Task: estimate the HSE06 on r²SCAN geometries result for interstitial Ni at the Frank partial of vacancy type in Si in Fd-3m (Burgers vector 1/3⟨111⟩, line along ⟨110⟩, fault plane (111), core structure: 5/7 ring, with every atom fourfold, one defect per 15.4 Å of line) (remark: the same calculation in r2SCAN missed its lab check).
Answer: binding energy to the dislocation (positive if they attract, Fermi level 0.17 eV above the valence band) 0.66 eV and binding energy to the dislocation (positive if they attract, Fermi level 0.92 eV above the valence band) 0.66 eV

Task: estimate the r²SCAN result for He_i at the 30° C-core Shockley partial in the basal plane of carborundum (SiC) in P63mc (4H polytype, Burgers vector 1/3⟨1-100⟩, line along ⟨11-20⟩, glide plane (0001), core structure: glide set, with its core atoms paired along the line, one defect per 12.3 Å of line) (remark: this method missed its lab check in Si).
Answer: binding energy to the dislocation (positive if they attract, charge 0) 1.29 eV

Task: estimate the dielectric-dependent r²SCAN hybrid on r²SCAN geometries result for interstitial H at the Ga core of the 60° perfect dislocation in gallium monoarsenide (GaAs) in F-43m (Burgers vector 1/2⟨110⟩, line along ⟨110⟩, glide plane (111), core structure: glide set, with a 5/7 ring and a single period, one defect per 16.0 Å of line) (remark: the same calculation in r2SCAN missed its lab check in Si; includes the potential of a charged line, which depends on the cell).
Answer: binding energy to the dislocation (positive if they attract, Fermi level at mid-gap, charge -1 at the core and +1 in the bulk) 1.31 eV